Calculated properties

tetragonal ZnGa₈ (#139) by r2SCAN -> lightness (L*) 97, a* coordinate in CIELAB color space 0.00, yellowness (b*) 0.00, CIELAB chroma C* 0.00